DFT results

At the DFT-r2SCAN level, tetragonal AgCu$_{8}$ (No. 139) (ε$_{biax}$ = +1.6% in the (001) plane) shows a lowest q = 0 optical phonon frequency ν$_{opt}$ (minus sign if imaginary) of 64.38 1/cm.

At the PET-OMat-S (machine-learned potential) level, YCu2As2 (P-3m1) shows a lowest q = 0 optical phonon frequency ν$_{opt}$ (minus sign if imaginary) of 72.24 1/cm.

At the DFT-PBEsol level, monoclinic Li$_{2}$CdGeS$_{3}$Se (No. 8) shows a lowest q = 0 optical phonon frequency ν$_{opt}$ (minus sign if imaginary) of 64.01 1/cm.

According to DFT-r2SCAN, rhombohedral Al$_{5}$NP$_{4}$ (No. 160) has a lowest q = 0 optical phonon frequency ν$_{opt}$ (minus sign if imaginary) of 77.48 1/cm.